Ba1 In2 P2 (space group #194)
functional: r2SCAN+rVV10
electron effective mass: 0.42 electron masses

Be3 Co1 Ni2 (space group #65)
functional: DFT-r2SCAN
resistivity times mean free path along worst axis: 14.5 ×10⁻¹⁶ Ω m²